Computed values

Compound & Symmetry & Case & Theory & Result \\
\hline
hexagonal BaMo$_3$Te$_3$ & P6$_3$/m & wavelength: 633, thickness: 10 & r2SCAN+rVV10, for the best-conducting or the mean polarisation & energy of the lowest plasmon for the best-conducting or the mean polarisation 1.12 eV \\
trigonal ThAu$_2$As$_2$ & P$\bar{3}$m1 & - & r2SCAN & net magnetic moment 0.0 μB per atom \\
LiMg2 & I4/mmm & - & r2SCAN & net magnetic moment 0.0 μB per atom \\
PtIn2I6 & Fm-3m & - & r2SCAN+rVV10 & field gradient Vzz at I 76.31 10²¹ V/m²; asymmetry η of the gradient at I 0.00; frequency of ¹²⁷I's highest NQR line 380.9 MHz \\